Computed values

Within r2SCAN+U, BaFe2(PO4)2 (space group P3121, trigonal) is found to have a minimum P–O interatomic distance of 1.53 angstrom, a minimum Fe–O interatomic distance of 1.92 angstrom and a minimum Ba–O interatomic distance of 2.74 angstrom.

Within DFT-r2SCAN, La2NiCu3Si4 (space group P-4m2, tetragonal) is found to have an average interband contribution to Im(ε) in the 800–2500 nm range of 17.

Within DFT-r2SCAN, Y3Ag2Al4 (space group C2/m) is found to have an Y 4d PDOS at EF (states/eV/Y atom) of 0.90, an Ag 4d PDOS at EF (states/eV/Ag atom) of 0.068 and an Al 3p PDOS at EF (states/eV/Al atom) of 0.26.

C18H12CuIN6S2 (space group P-1, triclinic) was studied in DFT-HSE06, where its calculated smallest valence-to-conduction band separation at the same k-point equals 2.02 eV, its calculated E_gap with SO coupling equals 1.95 eV and its calculated minimum vertical band gap in the presence of SOC equals 1.97 eV.

Within r2SCAN+rVV10, FrEuI3 (space group Cmcm, orthorhombic) is found to have a site-projected magnetic moment of Eu of 6.93 Bohr magnetons.

Within DFT-r2SCAN, Ca2NiRhZn (space group Imm2, orthorhombic) is found to have an unscreened plasma frequency of 4.18 eV, a r.m.s. Fermi speed of 5.55 ×10⁵ m/s, a ρλ of 16.2 ×10⁻¹⁶ Ω m², a lowest Drude plasma frequency of 3.48 eV, a highest plasma frequency ωp in any direction of 4.64 eV and a resistivity scaling figure of merit ρλ for the best axis of 14.1 ×10⁻¹⁶ Ω m².

Within r2SCAN+rVV10, CoRhSe4 (space group P2/m, monoclinic) is found to have an E_form of -0.37 eV atom⁻¹.

Within DFT-r2SCAN, Ca3Zn2 (space group P42/mnm, tetragonal) is found to have a DOS at the Fermi level of 0.52 per eV per atom.

SrCr3Ti4O12 (space group Im-3, cubic) was studied in r2SCAN+U, where its minimum Ti–O interatomic distance equals 1.98 angstrom, its minimum Cr–O interatomic distance equals 2.05 angstrom and its minimum Sr–O interatomic distance equals 2.65 angstrom.

Within DFT-r2SCAN, FeNi2Ga3 (space group P4/mmm, tetragonal) is found to have a DOS at the Fermi level of 0.35 per eV per atom.

Within DFT-HSE06, YCu4Co3O12 (space group Im-3, cubic) is found to have a calculated Eg of 1.99 eV.

Within r2SCAN+rVV10, ordered KI0.5Cl0.5 (space group R-3m, rhombohedral) is found to have a minimum K–Cl interatomic distance of 3.18 angstrom and a minimum K–I interatomic distance of 3.45 angstrom.

Zn3O(SO4)2 (space group Cmcm, orthorhombic) was studied in r2SCAN shifted to the HSE06 gap, where its energy at which direct absorption first reaches 1 per micrometre equals 6.78 eV, its calculated excess of the optical onset over the energy gap equals 1.16 eV, its energy at which direct absorption first reaches 10 per micrometre equals 7.64 eV, its direct contribution to the absorption coefficient at 589 nm equals 0.00 per μm and its ideal solar cell efficiency for a 0.5 μm thick absorber with direct absorption only equals 0.0 %.

Within r2SCAN+rVV10 shifted to the HSE06 gap, Rb3Pm2HoTe6 (space group C2/m, monoclinic) is found to have a n(0) of 2.48, an ion-clamped dielectric constant of 6.14, a refractive index n (λ = 589 nm) of 2.79, a zero-frequency electronic birefringence Δn(0) of 0.164, a birefringence Δn at 589 nm of 0.304 and an energy at which direct absorption first reaches 1 per micrometre of 2.75 eV.

Au2ZrGa (space group I4/mmm, tetragonal) was studied in DFT-r2SCAN, where its DOS at the Fermi level equals 0.46 per eV per atom.

Ba2NpAmO6 (space group Fm-3m, cubic) was studied in DFT-r2SCAN, where its magnitude of the Np spin magnetic moment with spin-orbit coupling equals 1.74 Bohr magnetons and its magnitude of the Am spin magnetic moment with spin-orbit coupling equals 4.97 Bohr magnetons.

Sc2GeN (space group P63/mmc, hexagonal) was studied in DFT-r2SCAN, where its minimum Sc–N interatomic distance equals 2.23 angstrom and its minimum Sc–Ge interatomic distance equals 2.86 angstrom.

NaAgHg2Cl6 (space group C2/c) was studied in r2SCAN+rVV10, where its mean Bader basin volume V_Bader of Na equals 9.6 Å^3, its mean Bader basin volume V_Bader of Ag equals 19.0 Å^3, its mean Bader basin volume V_Bader of Hg equals 23.2 Å^3 and its mean Bader basin volume V_Bader of Cl equals 29.9 Å^3.

Within r2SCAN+U, Cu2ZnTeO6 (space group C2/c, monoclinic) is found to have a largest spin magnetic moment in an atom-centered sphere of 0.68 Bohr magnetons, an average spin splitting in the highest 1 eV of occupied states of 0.050 eV, an average spin splitting in the lowest 1 eV of unoccupied states of 0.060 eV and a ΔE (lowest non-altermagnetic order minus lowest altermagnetic order) of 0.0 meV per magnetic atom.

Sr2Pd3AuBi4 (space group P-4m2) was studied in r2SCAN+rVV10, where its mean Bader basin volume V_Bader of Sr equals 20.8 Å^3, its mean Bader basin volume V_Bader of Pd equals 24.2 Å^3, its mean Bader basin volume V_Bader of Au equals 26.5 Å^3 and its mean Bader basin volume V_Bader of Bi equals 29.0 Å^3.

Within DFT-r2SCAN, Li3NpSe4 (space group P2/c) is found to have a calculated smallest valence-to-conduction band separation at the same k-point of 0.64 eV and a calculated E_gap with SO coupling of 0.49 eV.

RbK2TlF6 (space group P21/c) was studied in DFT-r2SCAN, where its Tl 6p PDOS per atom integrated over occupied states equals 0.5, its occupied Tl 6p band center relative to the valence band maximum equals -1.95 eV, its F 2p PDOS per atom integrated over occupied states equals 5.7 and its occupied F 2p band center relative to the valence band maximum equals -0.98 eV.

Within DFT-HSE06, Cu4Ga3AlSe8 (space group P1, triclinic) is found to have a calculated Eg of 1.56 eV.

Within DFT-r2SCAN, Ca2Rh3Si (space group R-3m, rhombohedral) is found to have a G of 56.1 GPa, a Young's modulus (Y) of 147 GPa, a negative ratio of transverse to axial strain of 0.31, a density ρ of 6.76 g cm⁻³, a bulk modulus (K) of 129 GPa and a Ranganathan–Ostoja-Starzewski anisotropy index of 0.48.

Within DFT-r2SCAN, Nb3AuC (space group Cmcm, orthorhombic) (remark: metallic, and in good metals electrons carry most of the heat) is found to have a ratio of bulk to shear moduli (K/G) of 3.32, a longitudinal wave speed cL of 5.32 km s⁻¹, a vt of 2.47 km s⁻¹, a Debye sound velocity vD of 2.78 km s⁻¹, a T_Debye of 331 K and a κL,min of 0.91 W m⁻¹ K⁻¹.

AsS (space group Pbcn) was studied in r2SCAN+rVV10, where its effective mass of electrons equals 0.36 m_0.

Ru-99 Moessbauer spectrometry of VRu2Ir (space group Amm2, orthorhombic) was studied in DFT-r2SCAN, where its mean isomer shift δ with respect to metallic ruthenium equals 0.01 mm/s.

Cs2BaPbSb2 (space group Pmc21, orthorhombic) was studied in r2SCAN shifted to the HSE06 gap+SOC, where its n (E ∥ a, λ = 589 nm) equals 3.66, its nb(589 nm) equals 3.77 and its refractive index n in the crystallographic c direction at λ = 589 nm equals 3.29.

BiGaIr2S6 (space group P21/m, monoclinic) was studied in DFT-r2SCAN, where its average Bader charge of Bi equals 1.31 e, its average Bader charge of Ga equals 1.26 e, its average Bader charge of Ir equals 0.60 e and its average Bader charge of S equals -0.63 e.

TlHg2CdF8 (space group Pmmm, orthorhombic) was studied in DFT-r2SCAN, where its total DOS at the Fermi energy calculated with SOC equals 0.09 per eV per atom.

MgIrZn2 (space group Fm-3m, cubic) was studied in DFT-r2SCAN, where its abs. cross section per particle volume (small sphere in water, 400–700 nm) equals 23 μm²/μm³ and its abs. cross section per particle volume (small sphere in water, 700–1350 nm) equals 4.6 μm²/μm³.

Y5GaSe4 (space group I4/m, tetragonal) was studied in DFT-r2SCAN, where its Vzz at the Ga nucleus equals 2.42 ×10²¹ V/m², its (Vxx − Vyy)/Vzz at the Ga site equals 0.00, its absolute value of eQV_zz/h at the gallium nucleus equals 10.0 MHz, its highest NQR transition frequency for Ga equals 5.01 MHz, its Vzz at the Se nucleus equals 2.31 ×10²¹ V/m² and its (Vxx − Vyy)/Vzz at the Se site equals 0.49.